Calculated properties

* B_Ga complexed with Sc_Ga at the (101̄0) wall between 180° domains in wurtzite-structured GaN, the zigzag inversion boundary IDB*, charge 0, defect at (0.333, 0.667, 0) and (-0.667, -0.333, 0) of the non-polar parent's cell, one defect per 99 Å² of wall: r2SCAN+rVV10 minimum B bond length at the lowest-energy domain-wall site 1.60 Å, B Bader charge at the energetically favoured wall site 2.21 e, minimum Sc bond length at the lowest-energy domain-wall site 2.02 Å, Sc Bader charge at the energetically favoured wall site 1.90 e, shortest bond length of B in the energetically favoured domain 1.61 Å, Bader partial charge of the boron atom in its preferred domain 2.19 e
* B_Al complexed with Sc_Al at the (112̄0) wall between 180° domains in wurtzite-structured AlN, the armchair inversion boundary, charge 0, defect at (0.333, 0.667, 0) and (-0.333, 0.333, -0.5) of the non-polar parent's cell, one defect per 107 Å² of wall: r2SCAN+rVV10 minimum B bond length at the lowest-energy domain-wall site 1.58 Å, B Bader charge at the energetically favoured wall site 2.19 e, minimum Sc bond length at the lowest-energy domain-wall site 2.03 Å, Sc Bader charge at the energetically favoured wall site 1.89 e, shortest bond length of B in the energetically favoured domain 1.59 Å, Bader partial charge of the boron atom in its preferred domain 2.18 e